First-principles data

Crystal  Space group  Method  Remark  Result
IrWO4  I41md  MACE-MPA-0 (machine-learned potential)  -  isotropic shear modulus μ (Hill approximation) 74.14 GPa; Young's modulus (Voigt–Reuss–Hill average) 201.1 GPa; stiffness matrix element C11 395.1 GPa; stiffness matrix element C12 86.84 GPa; stiffness matrix element C13 190.8 GPa; stiffness matrix element C33 391.4 GPa
Li2TeF6  P-31m  SevenNet-l3i5+D3(BJ) (machine-learned potential)  -  isotropic shear modulus μ (Hill approximation) 27.70 GPa; Young's modulus (Voigt–Reuss–Hill average) 71.06 GPa; stiffness matrix element C11 82.74 GPa; stiffness matrix element C12 33.34 GPa; stiffness matrix element C13 42.66 GPa; stiffness matrix element C33 89.64 GPa
orthorhombic Ga5 P4 Sb1  Imm2  GFN1-xTB (tight binding)  -  isotropic shear modulus μ (Hill approximation) 34.98 GPa; Young's modulus (Voigt–Reuss–Hill average) 89.21 GPa; Poisson's ratio (Hill) 0.275; Vickers hardness HV from an empirical formula 5.282 GPa; aggregate compressional wave velocity VP 5.193 km s⁻¹; transverse elastic wave velocity in the polycrystal 2.892 km s⁻¹
Ni2SnO4  Fd-3m  DFT (PBEsol)  not the ground state  isotropic shear modulus μ (Hill approximation) 47.75 GPa; Young's modulus (Voigt–Reuss–Hill average) 131.9 GPa; stiffness matrix element C11 227.2 GPa; stiffness matrix element C12 164.2 GPa; stiffness matrix element C44 63.11 GPa; largest atomic spin magnetic moment 1.537 μ_B
trigonal N4 Nb2 Ta1 V1  P3m1  PET-MAD-S 1.6 (machine-learned potential)  -  isotropic shear modulus μ (Hill approximation) 219.3 GPa; Young's modulus (Voigt–Reuss–Hill average) 522.7 GPa; stiffness matrix element C11 546.4 GPa; stiffness matrix element C12 144.7 GPa; stiffness matrix element C13 112.7 GPa; stiffness matrix element C33 723.1 GPa
CsRbH2Cl4  I422  vdW-DF3-opt2  -  isotropic shear modulus μ (Hill approximation) 6.08 GPa; Young's modulus (Voigt–Reuss–Hill average) 16.12 GPa; stiffness matrix element C11 23.96 GPa; stiffness matrix element C12 14.81 GPa; stiffness matrix element C13 10.87 GPa
trigonal Al1 As3 B1 Ga1  P3m1  WC  -  isotropic shear modulus μ (Hill approximation) 48.88 GPa; Young's modulus (Voigt–Reuss–Hill average) 122.6 GPa; stiffness matrix element C11 144.7 GPa; stiffness matrix element C12 46.18 GPa; stiffness matrix element C13 43.91 GPa
orthorhombic Hf1 N2 Ti2  Immm  PET-OMat-S (machine-learned potential)  -  isotropic shear modulus μ (Hill approximation) 111.7 GPa; Young's modulus (Voigt–Reuss–Hill average) 281.4 GPa; Poisson's ratio (Hill) 0.259; aggregate compressional wave velocity VP 6.532 km s⁻¹; transverse elastic wave velocity in the polycrystal 3.724 km s⁻¹; Debye temperature (elastic) 531.5 K
tetragonal F4 K1 Sc1  P4/mmm  SevenNet-0 (machine-learned potential)  -  isotropic shear modulus μ (Hill approximation) 35.03 GPa; Young's modulus (Voigt–Reuss–Hill average) 90.16 GPa; stiffness matrix element C11 144.3 GPa; stiffness matrix element C12 62.52 GPa; stiffness matrix element C13 28.24 GPa; stiffness matrix element C33 118.6 GPa
orthorhombic V1 W3  Cmmm  SevenNet-l3i5 (machine-learned potential)  -  isotropic shear modulus μ (Hill approximation) 64.45 GPa; Young's modulus (Voigt–Reuss–Hill average) 180.9 GPa; Poisson's ratio (Hill) 0.404; aggregate compressional wave velocity VP 4.977 km s⁻¹; transverse elastic wave velocity in the polycrystal 2.000 km s⁻¹; Debye temperature (elastic) 270.4 K
rhombohedral Al4 Cu1 Pt1  R3̄m  MACE-MPA-0 (machine-learned potential)  -  isotropic shear modulus μ (Hill approximation) 43.01 GPa; Young's modulus (Voigt–Reuss–Hill average) 113.3 GPa; stiffness matrix element C11 159.3 GPa; stiffness matrix element C12 73.71 GPa; stiffness matrix element C13 70.96 GPa; stiffness matrix element C33 180.9 GPa
NbIrCoAl  F-43m  PET-OMat-S (machine-learned potential)  -  isotropic shear modulus μ (Hill approximation) 73.44 GPa; Young's modulus (Voigt–Reuss–Hill average) 197.0 GPa; stiffness matrix element C11 268.3 GPa; stiffness matrix element C12 176.6 GPa; stiffness matrix element C44 100.7 GPa; Poisson's ratio (Hill) 0.342
monoclinic Mo1 Si2 Ta2 Zr1  Cm  MACE-MPA-0 (machine-learned potential)  -  isotropic shear modulus μ (Hill approximation) 99.98 GPa; Young's modulus (Voigt–Reuss–Hill average) 259.0 GPa; Poisson's ratio (Hill) 0.295; aggregate compressional wave velocity VP 5.780 km s⁻¹; transverse elastic wave velocity in the polycrystal 3.115 km s⁻¹; Debye temperature (elastic) 408.7 K
rhombohedral As3 In7 N1 P3  R3m  DFT (PBEsol)  -  isotropic shear modulus μ (Hill approximation) 27.21 GPa; Young's modulus (Voigt–Reuss–Hill average) 71.57 GPa; stiffness matrix element C11 102.9 GPa; stiffness matrix element C12 47.52 GPa; stiffness matrix element C13 39.60 GPa; stiffness matrix element C33 122.7 GPa
Y2VBiO8  I-4m2  DFT (PBEsol)  -  isotropic shear modulus μ (Hill approximation) 41.34 GPa; Young's modulus (Voigt–Reuss–Hill average) 111.8 GPa; stiffness matrix element C11 203.0 GPa; stiffness matrix element C12 62.62 GPa; stiffness matrix element C13 86.60 GPa
orthorhombic Br1 Cl1 Lu1 S2 Sc1  Pmm2  rVV10  -  isotropic shear modulus μ (Hill approximation) 20.28 GPa; Young's modulus (Voigt–Reuss–Hill average) 50.03 GPa; Poisson's ratio (Hill) 0.234
AgCuMgSiTe4  I-4  PET-OMat-S (machine-learned potential)  -  isotropic shear modulus μ (Hill approximation) 17.25 GPa; Young's modulus (Voigt–Reuss–Hill average) 45.67 GPa; stiffness matrix element C11 58.70 GPa; stiffness matrix element C12 37.43 GPa; stiffness matrix element C13 34.69 GPa; stiffness matrix element C33 57.14 GPa
AgLa2Y  P4mm  MACE-MPA-0 (machine-learned potential)  -  isotropic shear modulus μ (Hill approximation) 17.73 GPa; Young's modulus (Voigt–Reuss–Hill average) 45.40 GPa; stiffness matrix element C11 62.52 GPa; stiffness matrix element C12 25.16 GPa; stiffness matrix element C13 26.84 GPa; stiffness matrix element C33 37.51 GPa
trigonal Mg1 O6 Zn5  P31m  rigid-ion Morse (force field)  -  isotropic shear modulus μ (Hill approximation) 37.54 GPa; Young's modulus (Voigt–Reuss–Hill average) 103.7 GPa; Γ-point frequency of the computational cell's topmost phonon branch 653.2 1/cm; alloy formation enthalpy from the P63mc parent compounds ZnO and MgO -0.404 meV/atom; Poisson's ratio (Hill) 0.381; aggregate compressional wave velocity VP 6.071 km s⁻¹
tetragonal Au3 Rh2  I4/mmm  PET-OMat-S (machine-learned potential)  -  isotropic shear modulus μ (Hill approximation) 40.81 GPa; Young's modulus (Voigt–Reuss–Hill average) 113.3 GPa; stiffness matrix element C11 217.7 GPa; stiffness matrix element C12 138.1 GPa; stiffness matrix element C13 155.2 GPa; stiffness matrix element C33 189.1 GPa
tetragonal As2 Cd2 K1 Rb1  P4mm  DFT (PBEsol)  -  isotropic shear modulus μ (Hill approximation) 15.95 GPa; Young's modulus (Voigt–Reuss–Hill average) 39.98 GPa; stiffness matrix element C11 66.09 GPa; stiffness matrix element C12 11.92 GPa; stiffness matrix element C13 15.04 GPa; stiffness matrix element C33 35.39 GPa
hexagonal B1 Ru1  P6̄m2  PET-OMAD-S (machine-learned potential)  -  isotropic shear modulus μ (Hill approximation) 164.0 GPa; Young's modulus (Voigt–Reuss–Hill average) 416.7 GPa; stiffness matrix element C11 498.6 GPa; stiffness matrix element C12 168.8 GPa; stiffness matrix element C13 197.4 GPa; stiffness matrix element C33 617.9 GPa
tetragonal Ge1 Mg2 N4 Sn1  I4̄  PET-MAD-S 1.6 (machine-learned potential)  -  isotropic shear modulus μ (Hill approximation) 78.46 GPa; Young's modulus (Voigt–Reuss–Hill average) 198.2 GPa; stiffness matrix element C11 202.3 GPa; stiffness matrix element C12 98.31 GPa; stiffness matrix element C13 115.9 GPa; stiffness matrix element C33 190.6 GPa
MgCdSe2  Cm  DFT (PBEsol)  -  isotropic shear modulus μ (Hill approximation) 14.47 GPa; Young's modulus (Voigt–Reuss–Hill average) 39.58 GPa; Γ-point frequency of the computational cell's topmost phonon branch 290.1 1/cm; alloy formation enthalpy from the P63mc parent compounds CdSe and MgSe 2.915 meV/atom; Poisson's ratio (Hill) 0.367; aggregate compressional wave velocity VP 3.917 km s⁻¹
rhombohedral Ga1 Ir1 Sr2  R3m  SevenNet-l3i5 (machine-learned potential)  -  isotropic shear modulus μ (Hill approximation) 4.07 GPa; Young's modulus (Voigt–Reuss–Hill average) 11.12 GPa; stiffness matrix element C11 61.88 GPa; stiffness matrix element C12 44.22 GPa; stiffness matrix element C13 1.31 GPa; stiffness matrix element C33 3.37 GPa
trigonal Ga2 La1 Pt2 Sc1  P3̄m1  PET-MAD-S 1.6 (machine-learned potential)  -  isotropic shear modulus μ (Hill approximation) 30.07 GPa; Young's modulus (Voigt–Reuss–Hill average) 81.48 GPa; stiffness matrix element C11 178.0 GPa; stiffness matrix element C12 99.97 GPa; stiffness matrix element C13 56.38 GPa; stiffness matrix element C33 108.1 GPa
monoclinic Br2 Cd1 F1 Tl1  P2₁/m  rVV10  -  isotropic shear modulus μ (Hill approximation) 7.95 GPa; Young's modulus (Voigt–Reuss–Hill average) 21.11 GPa; Poisson's ratio (Hill) 0.328
Mo5As2P3  P-6m2  PET-OMat-S (machine-learned potential)  -  isotropic shear modulus μ (Hill approximation) 124.7 GPa; Young's modulus (Voigt–Reuss–Hill average) 309.0 GPa; stiffness matrix element C11 301.1 GPa; stiffness matrix element C12 90.02 GPa; stiffness matrix element C13 154.2 GPa; stiffness matrix element C33 437.0 GPa
tetragonal Cd1 Hg2 Se5 Zn2  I4̄m2  DFT-LDA  -  isotropic shear modulus μ (Hill approximation) 19.75 GPa; Young's modulus (Voigt–Reuss–Hill average) 53.56 GPa; stiffness matrix element C11 93.04 GPa; stiffness matrix element C12 37.13 GPa; stiffness matrix element C13 54.37 GPa; stiffness matrix element C33 79.52 GPa
rhombohedral As1 Cl1 Sr2  R3̄m  PET-OMat-S (machine-learned potential)  -  isotropic shear modulus μ (Hill approximation) 17.26 GPa; Young's modulus (Voigt–Reuss–Hill average) 42.66 GPa; stiffness matrix element C11 58.72 GPa; stiffness matrix element C12 18.64 GPa; stiffness matrix element C13 13.09 GPa; stiffness matrix element C33 40.56 GPa
monoclinic Ca1 Hf2 O7 Zr1  C2  MACE-MPA-0 (machine-learned potential)  -  isotropic shear modulus μ (Hill approximation) 31.77 GPa; Young's modulus (Voigt–Reuss–Hill average) 86.52 GPa; Poisson's ratio (Hill) 0.362; aggregate compressional wave velocity VP 5.066 km s⁻¹; transverse elastic wave velocity in the polycrystal 2.358 km s⁻¹; Debye temperature (elastic) 314.7 K
rhombohedral Cu3 K2 P2 Rb1  R3̄m  MACE-MPA-0 (machine-learned potential)  -  isotropic shear modulus μ (Hill approximation) 10.41 GPa; Young's modulus (Voigt–Reuss–Hill average) 26.83 GPa; stiffness matrix element C11 34.02 GPa; stiffness matrix element C12 9.69 GPa; stiffness matrix element C13 16.11 GPa; stiffness matrix element C33 42.45 GPa